GGA-PBEsol predicts that orthorhombic Ti2PtN [Cmcm] has an atomic volume of 12 Å3/atom.